First-principles data

| crystal | case | functional | remark | NQCC C_Q for ¹⁷O [MHz] |
|---|---|---|---|---|
| amorphous InGaZnO4 of low density (5.53 g/cm³) | O atom (bonded to 1 In and 1 Ga; 3.59 Å from the defect) at interstitial H (charge -1; as H on metal; nearest metals Zn at 1.7 Å, In at 1.9 Å, Zn at 3.0 Å, Ga at 3.3 Å and Ga at 3.5 Å) | HSE06 on r2SCAN geometries | such values missed their lab check; a learned potential made the glass; usually not the lowest form at this charge | 5.04 |